Simulation summary

* AlAsS3Se (P1): GGA-PBEsol bulk modulus K 20 GPa
* AlMo7 (P4/mmm): EAM (force field) bulk modulus K 209 GPa